Formula	Symmetry	Functional	Average DOS within approximately ±0.4 eV of the Fermi level [states/eV per atom]
AgCu3Ni2Sn2	Pm	r²SCAN	0.429